C18H12CoN2S2 (P2_1/c) was studied in r²SCAN+rVV10, where its stiffness coefficient c46 equals 1.7 GPa.

SnNi2Ti2 (P4_2/mnm) was studied in r²SCAN, where its electric field gradient (EFG) Vzz at nickel nuclei equals 2.53 ×10²¹ V/m², its (Vxx − Vyy)/Vzz at the Ni site equals 0.91, its absolute value of the nuclear quadrupole coupling constant of nickel equals 9.91 MHz, its highest nuclear quadrupole resonance frequency of nickel equals 5.59 MHz, its electric field gradient (EFG) Vzz at tin nuclei equals 14.4 ×10²¹ V/m² and its (Vxx − Vyy)/Vzz at the Sn site equals 0.00.

Pd6CuAu (P4/mmm) was studied in r²SCAN, where its size of the spin moment per palladium atom with spin-orbit interaction included equals 0.18 Bohr magnetons and its net μ_spin (SOC) equals 1.04 μB per formula unit.

Within r²SCAN, CuSrGe3 (I4mm) is found to have a stiffness coefficient c11 of 105 GPa, a stiffness coefficient c12 of 65.3 GPa, a stiffness coefficient c13 of 44.8 GPa, a stiffness coefficient c33 of 126 GPa, a stiffness coefficient c44 of 49.0 GPa and a stiffness coefficient c66 of 32.0 GPa.